Calculated properties

* Ru2Si (space group Pnma), free-standing (010) nanofilm (thickness 0.8 nm), 4-layer slab at 300 K, current in the [100] direction: PBEsol + non-self-consistent spin-orbit coupling on rescaled r2SCAN geometries (remark: not checked against measurements) Sharvin conductance per unit width with EF shifted by -0.2 eV 3.06 G₀/nm, Sharvin conductance per unit width with EF shifted by -0.1 eV 3.61 G₀/nm, Sharvin conductance per unit width with EF shifted by +0.1 eV 3.91 G₀/nm, Sharvin conductance per unit width with EF shifted by +0.2 eV 4.34 G₀/nm
* Rh (space group Fm-3m), free-standing (110) nanofilm (thickness 1.21 nm), 9 layers of atoms, upper face decorated with ordered hydrogen adatoms (9.8 nm⁻²), J ∥ [001], T = 300 K: PBEsol on rescaled r2SCAN geometries (remark: not checked against measurements; functionals differ widely on its moments) Sharvin conductance per unit width with EF shifted by -0.2 eV 18.3 G₀/nm, Sharvin conductance per unit width with EF shifted by -0.1 eV 19.0 G₀/nm, Sharvin conductance per unit width with EF shifted by +0.1 eV 20.4 G₀/nm, Sharvin conductance per unit width with EF shifted by +0.2 eV 23.6 G₀/nm
* CoSi (space group P213), free-standing (100) nanofilm (thickness 1.1 nm), 20 atomic planes, top and bottom Co/Si-terminated and truncated 0.87 Å above the next Co/Si plane, ordered Cl adatoms on the top face at a coverage of 5.2 nm⁻², 300 K, in-plane transport along the less conducting <100> axis: PBEsol on rescaled r2SCAN geometries (remark: not checked against measurements; functionals differ widely on its moments) ballistic electrical conductance per unit transverse length 2.92 G₀/nm, G_ballistic/A 0.207 ×10¹⁵ S/m², (G_bal/A)/(G_bal/A)_bulk 2.73, bulk-normalized conductivity (CRTA, same τ as bulk) 1.83, G_bal/G_bal,clean along the same crystal direction 0.612
* HfAl3 (space group I4/mmm), free-standing (112) nanofilm (thickness 2.35 nm), Al3Ti-type (D0₂₂), 10 atomic layers, at 300 K, current direction [1-10]: PBEsol + non-self-consistent spin-orbit coupling on rescaled r2SCAN geometries (remark: not checked against measurements) ballistic electrical conductance per unit transverse length 8.58 G₀/nm, G_ballistic/A 0.283 ×10¹⁵ S/m², (G_bal/A)/(G_bal/A)_bulk 0.621, bulk-normalized conductivity (CRTA, same τ as bulk) 0.360
* WSi2 (space group I4/mmm), free-standing (110) nanofilm (thickness 1.14 nm), 5 layers of atoms, upper face decorated with ordered chlorine adatoms (5.6 nm⁻²), J ∥ [1-1-1], T = 300 K: PBEsol + non-self-consistent spin-orbit coupling on rescaled r2SCAN geometries (remark: not checked against measurements) Sharvin conductance per unit width with EF shifted by -0.2 eV 6.09 G₀/nm, Sharvin conductance per unit width with EF shifted by -0.1 eV 6.28 G₀/nm, Sharvin conductance per unit width with EF shifted by +0.1 eV 5.69 G₀/nm, Sharvin conductance per unit width with EF shifted by +0.2 eV 5.57 G₀/nm
* Al3Cu2 (space group P-3m1), free-standing (11-20) nanofilm (thickness 1.23 nm), 6-layer slab at 300 K, current in the [0001] direction: r²SCAN (remark: not checked against measurements) ballistic electrical conductance per unit transverse length 8.00 G₀/nm, G_ballistic/A 0.504 ×10¹⁵ S/m², (G_bal/A)/(G_bal/A)_bulk 0.949, bulk-normalized conductivity (CRTA, same τ as bulk) 0.791
* Ni (space group Fm-3m), free-standing (111) nanofilm (thickness 1.4 nm), 7-layer slab at 300 K, current in the [1-21] direction: RPBE on rescaled PBEsol geometries (remark: not checked against measurements) Sharvin conductance per unit width with EF shifted by -0.2 eV 26.5 G₀/nm, Sharvin conductance per unit width with EF shifted by -0.1 eV 26.4 G₀/nm, Sharvin conductance per unit width with EF shifted by +0.1 eV 28.0 G₀/nm, Sharvin conductance per unit width with EF shifted by +0.2 eV 25.6 G₀/nm
* NbP (space group I41md), free-standing 0.66 nm thick (112) film, 6 atomic layers, unlike faces with the top one Nb-terminated, with 3.4 O atoms/nm² adsorbed in an ordered layer on the top face, 300 K, current along [11-1]: RPBE on rescaled r2SCAN geometries (remark: not checked against measurements) Sharvin conductance per unit width with EF shifted by -0.2 eV 1.94 G₀/nm, Sharvin conductance per unit width with EF shifted by -0.1 eV 1.95 G₀/nm, Sharvin conductance per unit width with EF shifted by +0.1 eV 2.20 G₀/nm, Sharvin conductance per unit width with EF shifted by +0.2 eV 2.39 G₀/nm
* ZrAl3 (space group I4/mmm), free-standing (001) nanofilm (thickness 2.8 nm), D0₂₃, 19 layers, double-sided Al termination with the cleavage plane 2.14 Å above the next Al/Zr layer, 300 K, conduction along [010]: PBEsol on rescaled r2SCAN geometries (remark: not checked against measurements) ballistic electrical conductance per unit transverse length 16.8 G₀/nm, G_ballistic/A 0.467 ×10¹⁵ S/m², (G_bal/A)/(G_bal/A)_bulk 1.06, bulk-normalized conductivity (CRTA, same τ as bulk) 0.957
* PdSi (space group Pnma), free-standing (010) nanofilm (thickness 0.86 nm), 5-layer slab at 300 K, current in the [001] direction: r²SCAN (remark: not checked against measurements) Sharvin conductance per unit width with EF shifted by -0.2 eV 3.81 G₀/nm, Sharvin conductance per unit width with EF shifted by -0.1 eV 3.98 G₀/nm, Sharvin conductance per unit width with EF shifted by +0.1 eV 4.08 G₀/nm, Sharvin conductance per unit width with EF shifted by +0.2 eV 3.82 G₀/nm
* Al2Au (space group Fm-3m), free-standing (100) nanofilm (thickness 1.1 nm), 7 atomic layers, Al-terminated on both sides, T = 300 K, transport along [011]: PBEsol on rescaled r2SCAN geometries (remark: not checked against measurements) ballistic electrical conductance per unit transverse length 10.4 G₀/nm, G_ballistic/A 0.731 ×10¹⁵ S/m², (G_bal/A)/(G_bal/A)_bulk 1.02, bulk-normalized conductivity (CRTA, same τ as bulk) 0.878
* NiSi (space group Pnma), free-standing 1.28 nm thick (100) film, 20 atomic layers, both faces Si-terminated and cut 0.87 Å above the next Ni layer, with 5.4 H atoms/nm² adsorbed in an ordered layer on the top face, 300 K, current along [001]: PBEsol on rescaled r2SCAN geometries (remark: not checked against measurements) ballistic electrical conductance per unit transverse length 4.60 G₀/nm, G_ballistic/A 0.279 ×10¹⁵ S/m², (G_bal/A)/(G_bal/A)_bulk 0.546, bulk-normalized conductivity (CRTA, same τ as bulk) 0.333, G_bal/G_bal,clean along the same crystal direction 0.722
* AlOs (space group Pm-3m), free-standing (100) nanofilm (thickness 1.95 nm), 13 atomic layers, Al-terminated on both sides, T = 300 K, transport along [011]: PBEsol + non-self-consistent spin-orbit coupling on rescaled r2SCAN geometries (remark: not checked against measurements) Sharvin conductance per unit width with EF shifted by -0.2 eV 26.0 G₀/nm, Sharvin conductance per unit width with EF shifted by -0.1 eV 25.4 G₀/nm, Sharvin conductance per unit width with EF shifted by +0.1 eV 22.1 G₀/nm, Sharvin conductance per unit width with EF shifted by +0.2 eV 20.1 G₀/nm
* ZrN (space group Fm-3m), free-standing 1.78 nm thick (110) film, 11 atomic layers, 300 K, current along [001]: PBEsol on rescaled r2SCAN geometries (remark: not checked against measurements) ballistic electrical conductance per unit transverse length 20.4 G₀/nm, G_ballistic/A 0.892 ×10¹⁵ S/m², (G_bal/A)/(G_bal/A)_bulk 0.842, bulk-normalized conductivity (CRTA, same τ as bulk) 0.655, ratio of majority-spin to total ballistic conductance 50 %
* W (space group Im-3m), free-standing 1.12 nm thick (110) film, 5 atomic layers, with 7 H atoms/nm² adsorbed in an ordered layer on the top face, 300 K, current along [1-1-1]: RPBE on rescaled r2SCAN geometries (remark: not checked against measurements) ballistic electrical conductance per unit transverse length 15.0 G₀/nm, G_ballistic/A 1.03 ×10¹⁵ S/m², (G_bal/A)/(G_bal/A)_bulk 1.19, bulk-normalized conductivity (CRTA, same τ as bulk) 0.801, G_bal/G_bal,clean along the same crystal direction 0.893
* TaAs (space group I41md), free-standing (001) nanofilm (thickness 1.17 nm), 8-atomic-layer asymmetric slab, ordered H adsorption on the Ta-terminated top side at 8.4 × 10¹⁴ atoms/cm², 300 K, conduction along the high-conductance in-plane <100> axis: PBEsol + non-self-consistent spin-orbit coupling on rescaled r2SCAN geometries (remark: not checked against measurements) ballistic electrical conductance per unit transverse length 6.55 G₀/nm, G_ballistic/A 0.436 ×10¹⁵ S/m², (G_bal/A)/(G_bal/A)_bulk 13.2, bulk-normalized conductivity (CRTA, same τ as bulk) 11.8